DFT results

PET-OMAD-S (machine-learned potential) run on cubic MoCaO3, P = 12 GPa finished: softest optical mode frequency at q = 0 (negative if unstable) = -30.70 cm-1
PBE+D3(BJ) run on rhombohedral AgAsS2 in R-3m finished: softest optical mode frequency at q = 0 (negative if unstable) = 78.17 cm-1